First-principles data

tetragonal MoWB (space group P4/mbm)
functional: r2SCAN+SOC
average DOS within approximately ±0.4 eV of the Fermi level: 0.539 states/eV per atom

trigonal Y3IrPdAgIn3 (space group P3)
functional: DFT (LDA)
average DOS within approximately ±0.4 eV of the Fermi level: 0.550 states/eV per atom

orthorhombic Pt2Cu5Ge (space group Pbam)
functional: r2SCAN+rVV10+SOC
average DOS within approximately ±0.4 eV of the Fermi level: 0.330 states/eV per atom

Cu2ZnGaTe4 (space group I-42m), neutral Cu vacancy, 32-atom cell
functional: DFT (r2SCAN)
average DOS within approximately ±0.4 eV of the Fermi level: 0.506 states/eV per atom

monoclinic YZr5N6 (space group C2/m)
functional: MS-PBEl
average DOS within approximately ±0.4 eV of the Fermi level: 0.286 states/eV per atom

rhombohedral La2AsTe (space group R-3m), As-site Pb, with 14.3% lead
functional: hybrid DFT (HSE06)
average DOS within approximately ±0.4 eV of the Fermi level: 0.337 states/eV per atom

tetragonal Y2Pt3AlSi4 (space group P-4m2), neutral Pt-on-Y antisite, 30-atom supercell
functional: r2SCAN+SOC
average DOS within approximately ±0.4 eV of the Fermi level: 0.291 states/eV per atom

tetragonal YAuBi2 (space group P4/mmm), neutral Au-on-Bi antisite, 32-atom supercell
functional: DFT (PBEsol)
average DOS within approximately ±0.4 eV of the Fermi level: 0.461 states/eV per atom